With r2SCAN+rVV10 with HSE06 band edges, we obtain for Ag vacancy in Ag2CdSnS4 (I-42m) (in the growth that favours it most) a formation energy (EF = Eg/2) of 0.63 eV.
Calculations on the v_Ca defect in petedunnite (CaZnSi2O6) (in the growth that favours it most) with r2SCAN with HSE06 band edges (remark: further charges may be stable) yield a formation energy (EF = Eg/2) of 0.58 eV.
With r2SCAN+rVV10 with HSE06 band edges, we obtain for the Cd_Mg defect in Mg2CdSe3 (No. 9) (site 4a at 0 0.08 0, in the growth that favours it most) a formation energy (EF = Eg/2) of -0.01 eV.
With r2SCAN with HSE06 band edges, we obtain for Si on B's site in YB3O6 (Ibam) (site 8j at 0.12 0.31 0, in the growth that favours it most) a formation energy (EF = Eg/2) of 0.86 eV.
Calculations on Se vacancy in Zr2Se3S (Pmn21) (site 2a at 0 0.75 0.37, in the growth that favours it most) with r2SCAN+rVV10 with HSE06 band edges (remark: further charges may be stable) yield a formation energy (EF = Eg/2) of 1.61 eV.
With r2SCAN with HSE06 band edges, we obtain for Al on Mg's site in Cu2MgSiSe2S2 (Fmm2) (in the growth that favours it most) (remark: further charges may be stable) a formation energy (EF = Eg/2) of 1.05 eV.
Calculations on the N_Se defect in Mg2Zn3SeS4 (No. 119) (in the growth that favours it most) with r2SCAN with HSE06 band edges (remark: further charges may be stable) yield a formation energy (EF = Eg/2) of 1.46 eV.
Calculations on the F_O defect in zircon-type hafnium(IV) silicate (in the growth that favours it most) with r2SCAN with HSE06 band edges yield a formation energy (EF = Eg/2) of 0.33 eV.
Calculations on the v_Bi defect in kyawthuite (bismuth antimonate) (No. 15) (in the growth that favours it most) with r2SCAN with HSE06 band edges (remark: further charges may be stable) yield a formation energy (EF = Eg/2) of 3.54 eV.
Calculations on the P_S defect in NbS3 (niobium trisulphide) (No. 14) (site 4e at 0.13 0.07 0.92, in the growth that favours it most) with r2SCAN+rVV10 with HSE06 band edges yield a formation energy (EF = Eg/2) of 1.18 eV.
With r2SCAN with HSE06 band edges, we obtain for the Sc_Sr defect in Sr3Sc2O6 (No. 139) (site 2a at 0 0 0, in the growth that favours it most) (remark: further charges may be stable) a formation energy (EF = Eg/2) of -0.54 eV.
With r2SCAN with HSE06 band edges, we obtain for the v_Mg defect in tilasite (CaMg(AsO4)F) (in the growth that favours it most) a formation energy (EF = Eg/2) of 2.57 eV.
Calculations on the Ta_Na defect in natrotantite (Na2Ta4O11) (in the growth that favours it most) with r2SCAN with HSE06 band edges (remark: further charges may be stable) yield a formation energy (EF = Eg/2) of -3.15 eV.
Calculations on the Cs_i defect in CsTaB2O6 (No. 31) (in the growth that favours it most) with r2SCAN with HSE06 band edges (remark: further charges may be stable) yield a formation energy (EF = Eg/2) of 0.31 eV.
With r2SCAN with HSE06 band edges, we obtain for the Al_B defect in YWB4 (No. 55) (site 4h at 0.21 0.81 0.5, in the growth that favours it most) a formation energy (EF = Eg/2) of 2.30 eV.
Calculations on the v_Mg defect in Li2MgBr4 (No. 65) (in the growth that favours it most) with r2SCAN with HSE06 band edges yield a formation energy (EF = Eg/2) of 0.81 eV.